Computed values

Al4SiC4 (Pnma), temperature: 900, bands: hse06, carriers: holes, doping: 19 | AMSET without the carriers' screening of phonons (r²SCAN's bands fitted to HSE06's, with spin-orbit coupling) | Seebeck coefficient calculated with AMSET at 900 K and a hole concentration of 10¹⁹ cm⁻³: 522 uV/K | p-type PF_max (AMSET, 900 K): 11.1 μW/(cm K²) | maximum p-type power factor along the best axis at 900 K from AMSET: 17.9 μW/(cm K²) | p-type power factor anisotropy at 900 K (AMSET, best-axis peak over worst-axis value at the same doping): 3.3 | p-type zT_max at 900 K for an assumed κ_lat: 0.62
Mg3ZnSe4 (Pmn21), temperature: 900, bands: hse06, carriers: holes, doping: 19 | AMSET without the carriers' screening of phonons (r²SCAN's bands fitted to HSE06's, with spin-orbit coupling) | Seebeck coefficient calculated with AMSET at 900 K and a hole concentration of 10¹⁹ cm⁻³: 502 uV/K | p-type PF_max (AMSET, 900 K): 4.6 μW/(cm K²) | maximum p-type power factor along the best axis at 900 K from AMSET: 5.9 μW/(cm K²) | p-type power factor anisotropy at 900 K (AMSET, best-axis peak over worst-axis value at the same doping): 1.5 | p-type zT_max at 900 K for an assumed κ_lat: 0.35
orthorhombic magnesium silicon nitride, temperature: 900, bands: hse06, carriers: holes, doping: 19 | AMSET without the carriers' screening of phonons (r²SCAN's bands fitted to HSE06's, with spin-orbit coupling) | Seebeck coefficient calculated with AMSET at 900 K and a hole concentration of 10¹⁹ cm⁻³: 546 uV/K | p-type PF_max (AMSET, 900 K): 5.6 μW/(cm K²) | maximum p-type power factor along the best axis at 900 K from AMSET: 10.4 μW/(cm K²) | p-type power factor anisotropy at 900 K (AMSET, best-axis peak over worst-axis value at the same doping): 3.9 | p-type zT_max at 900 K for an assumed κ_lat: 0.43
Mg3 Te4 Zn1 (P-43m, #215), temperature: 900, bands: hse06, carriers: holes, doping: 19 | AMSET without the carriers' screening of phonons (r²SCAN's bands fitted to HSE06's, without spin-orbit coupling) | Seebeck coefficient calculated with AMSET at 900 K and a hole concentration of 10¹⁹ cm⁻³: 561 uV/K | p-type PF_max (AMSET, 900 K): 21.8 μW/(cm K²) | maximum p-type power factor along the best axis at 900 K from AMSET: 21.8 μW/(cm K²) | p-type power factor anisotropy at 900 K (AMSET, best-axis peak over worst-axis value at the same doping): 1.0 | p-type zT_max at 900 K for an assumed κ_lat: 1.12